(110) YSc2Al surface (space group P4mm, no. 99), 11.7 Å film by r²SCAN => N(E) within ~0.2 eV of EF 1.264 states/eV per atom
Mg2CrCo3S8 (space group R-3m, no. 166), Cr_Co^0 defect, 28-atom cell, from the pure elements by PET-OMat-S (machine-learned potential) (remark: not the ground state) => E_f -0.90 eV
Ba2HgO2Br2 (space group C2/m), (010) surface, 4.2 Å film by r²SCAN => conduction band minimum below the vacuum level 2.14 eV
Hf2Si (space group I4/mcm, no. 140), Cd_Si defect, 12.5% Cd by rev-vdW-DF2 => N(E) within ~0.4 eV of EF 0.561 states/eV per atom
(11-20) MnPbTeO6 surface (space group P312, no. 149), 5.1 Å film by HSE (remark: not the ground state) => computed band gap Eg 2.66 eV
Lu3TlC (space group Pm-3m, no. 221), La_Lu defect, 1 in 24 by HSE => ΔE_sub 0.91 eV
K2PbW2O8 (space group R-3m, no. 166) by r²SCAN => volume 16.9 Å³/atom
ZrCu2Ga (space group Fm-3m), (110) surface, 6.5 Å film by GGA-PBEsol => E_surf 1.79 J m⁻²
HfTa2Nb2 (space group R-3m) by GGA-PBEsol => ΔEf 0.04 eV/atom
(10-10) Mg3Y3Pt2Al surface (space group P-62m, no. 189), 12.9 Å film by r²SCAN+SOC => E_surf 1.26 J m⁻²
Sc3PdAl3Si2 (space group P31m, no. 157), As_Si defect, 1 in 6 by AM05 (remark: doubtful: the average over energy may be far from the value at the Fermi level itself, and can even change the other way) => N(E) within ~0.4 eV of EF 0.458 states/eV per atom
Ag11CuSn3Sb (space group Pmm2) by DFT-LDA => N(E) within ~0.4 eV of EF 0.267 states/eV per atom